crystal	symmetry	system	theory	calculated smallest direct gap [eV]	measured
SrCu2SiS3Se	P1	-	M08-HX	5.090	-
ordered Ge0.125Si0.875	Cm	-2.4% isotropic strain within the (001) plane	evGW0@r²SCAN	1.560	-
SrTiO3	R-3	-	HISS	6.201	SrTiO3 (cubic perovskite): smallest direct gap = 3.75 eV (298 K, Gamma-Gamma)
ordered In0.25Ga0.75Sb	P-43m	-	evGW@r²SCAN	0.579	In0.25Ga0.75Sb (alloy, F-43m): band gap = 0.5 eV (polycrystal, 300 K, electrical and optical)
K2CuIrH6	P-3m1	(0001) biaxial strain, ε∥ = +1%, ε⊥ = 0	DD-r²SCANH	4.526	-
pyrochlore Sc2Si2O7	-	under 2 GPa	PBEsol	3.923	-
KNaTl2I4	P2/m	-	HSE06	3.564	-
Cd2ZrO4	Pbam	-	HSE06	3.019	-
NaAgF6	R-3	-	HISS	4.546	-
Mg4ZnSSe4	R3m	-	HSE06	3.055	-
Si3Ge7	R3m	-	GAM	0.341	-
LaAlSe2	Pmn21	-	RS-DDH+SOC	1.748	-
Zn2Ga2O5	R3m	-	DD-r²SCANH	4.030	-
AuSiAs	R3m	uniaxial strain ∥ [11-20]: +1.5%	r²SCAN+SOC	1.319	-
Mg2SiO4	P-3m1	+1.5% biaxial strain in the (0001) plane, other dimensions held	evGW0@r²SCAN	7.855	unstrained Mg2SiO4 (forsterite, Pnma): band gap = 7.8 eV
Sr2ScNbO6	C2/m	-	HISS	5.348	-